First-principles data

Compound & Symmetry & Theory & Result \\
\hline
Np$_{2}$BiRb$_{3}$Te$_{6}$ & No. 12 & r2SCAN+rVV10 & occupation n_4p per Rb atom 6.0; occupied Rb 4p band center relative to the valence band maximum -11.56 eV; occupation n_6s per Bi atom 2.0; occupied Bi 6s band center relative to the valence band maximum -10.95 eV; occupation n_6p per Bi atom 2.4; occupation n_6d per Np atom 1.9 \\
V12ZnAl3 & Pmmm & r²SCAN & occupation n_3d per V atom 4.0; V 3d-band center vs. E$_{F}$ (occupied states) -1.42 eV; occupation n_3d per Zn atom 9.9; Zn 3d-band center vs. E$_{F}$ (occupied states) -7.27 eV; occupation n_3p per Al atom 2.6; Al 3p-band center vs. E$_{F}$ (occupied states) -2.65 eV \\
Au$_{2}$PtHf & No. 59 & r²SCAN & occupation n_5d per Hf atom 3.0; Hf 5d-band center vs. E$_{F}$ (occupied states) -3.47 eV; occupation n_5d per Pt atom 9.0; Pt 5d-band center vs. E$_{F}$ (occupied states) -3.52 eV; occupation n_5d per Au atom 9.6; Au 5d-band center vs. E$_{F}$ (occupied states) -5.10 eV \\
PbCs$_{2}$O$_{2}$ & No. 2 & r2SCAN+rVV10 & occupation n_2p per O atom 5.1; occupied O 2p band center relative to the valence band maximum -1.45 eV \\